Calculated properties

tetragonal CoCu$_{5}$Al (I4mm, #107); SevenNet-0 (machine-learned potential); V/N: 12.0 A^3/atom
tetragonal CaIrNiP$_{2}$ (I-4m2, #119); r²SCAN; unit-cell parameter a: 3.971 Å; lattice parameter c: 9.553 Å
tetragonal WGe$_{2}$(101) surface (I4/mmm, #139), 15.3-Å-thick slab; PBEsol; density of states within about 0.2 eV of the Fermi energy: 0.403 states/eV per atom
orthorhombic NiCu$_{3}$(001) surface (Pmmn, #59), 17.2-Å-thick slab; rev-vdW-DF2; work function: 5.00 eV
rhombohedral MgCd$_{2}$Zn$_{2}$Se$_{5}$ (R3m, #160); PBEsol; formation energy from the elements: -0.72 eV per atom
half-Heusler ZrNiBi, Cu substitutional on Ni (Cu$_{\mathrm{Ni}}$), substituted fraction x = 1/8; r²SCAN (remark: doubtful: the cell may not be fully relaxed); density of states within about 0.4 eV of the Fermi energy: 0.668 states/eV per atom
UHg2 (P6/mmm); r²SCAN; density of states within about 0.2 eV of the Fermi energy: 0.639 states/eV per atom; Fermi-surface average of v$_{F}$: 3.476 10⁵ m/s; spin polarization near the Fermi level: 46.57 %; maximum site-projected spin moment: 3.056 Bohr magnetons
monoclinic YHOS (P2$_{1}$/m, #11), Mg substitutional on Y (Mg$_{\mathrm{Y}}$), substituted fraction x = 1/8; r²SCAN+D3(BJ) (remark: doubtful: it includes the strain energy of another functional's geometry); substitution energy: 4.67 eV
CoNi3Cu2 (P3m1), (11-20) surface, 6.2 Å film; HISS; calculated energy band gap: 0.00 eV
Ti3Co2Si3 (Cmcm); BEEF-vdW (remark: doubtful: it includes the strain energy of another functional's geometry); formation energy from the elements: -0.73 eV per atom
orthorhombic PuReB$_{2}$ (Pnma, #62), neutral Re-on-Pu antisite (Re$_{\mathrm{Pu}}$), 32-atom simulation cell, with respect to the elemental phases; SevenNet-0 (machine-learned potential); defect formation enthalpy ΔH$_{f}$: 2.07 eV
V4Rh (C2/m), (010) surface, 4.1 Å film; HSE06 (remark: doubtful: it includes the strain energy of another functional's geometry); surface energy per unit area: 2.71 J/m^2